alpha-quartz SiO2 (P3221), F-Mg pair (F_O–Mg_Si), net magnetization 1 μB (q = 0), 0 μB (q = -1) by HSE06 (remark: such energies were too low in their lab check) => vertical emission energy if radiative (electron capture at charge 0) 4.33 eV, vertical photoionization energy (electron release from charge -1) 6.86 eV, vertical emission energy if radiative (hole capture at charge -1) 0.97 eV, vertical photoionization energy (hole release from charge 0) 3.50 eV
monoclinic ZrO2, C at the O position (C_O), O site with Zr coordination number 3 and average bond distance 2.09 Å, supercell moment 1 μB for charge +5, 0 μB for charge +4, metastable atomic arrangement for charge +4 by HISS (remark: it has rearranged away from the named sites; one charge is never the lowest (negative U); such values missed their lab check) => vertical emission energy if radiative (electron capture at charge +5) 1.01 eV, vertical photoionization energy (electron release from charge +4) 4.78 eV
α-Al2O3 (R-3c), Sn at the Al position (Sn_Al), net magnetization 0 μB (q = +1), 1 μB (q = 0) by HISS (remark: one charge is never the lowest (negative U); such values missed their lab check) => vertical emission energy if radiative (electron capture at charge +1) 0.61 eV, vertical photoionization energy (electron release from charge 0) 4.59 eV, vertical emission energy if radiative (hole capture at charge 0) 4.85 eV, vertical photoionization energy (hole release from charge +1) 8.83 eV
wurtzite AlN (P63mc), As on N's site, net spin 1 μB at charge +3 and 2 μB at charge +2 by HSE06 (remark: the spin is unsure; a lower electronic state was found; such energies were too low in their lab check) => vertical emission energy if radiative (electron capture at charge +3) 2.54 eV, vertical photoionization energy (hole release from charge +3) 3.05 eV